Simulation summary

| formula | theory | remark | segregation energy relative to the most stable site in bulk Ru (negative = favourable) [eV] |
|---|---|---|---|
| P diffusion along the [1-100] symmetric tilt boundary with a (11-21) boundary plane in hcp Ru | RPBE | the same calculation in r2SCAN missed its lab check | -1.10 |